First-principles data

With HSE06 on r²SCAN geometries, we obtain for a Zn atom (bonded to 4 O; 3.67 Å from the defect) at interstitial H (charge -1; as H on metal; nearest metals Ga at 1.7 Å, Zn at 1.9 Å, Ga at 2.4 Å, Ga at 2.6 Å and Ga at 3.2 Å) in a-InGaZnO4 cooled at a rate of 3 × 10¹² K/s (remark: such values missed their lab check; a learned potential made the glass; usually not the lowest form at this charge) a ⁶⁷Zn quadrupolar coupling constant C_Q of 25.0 MHz.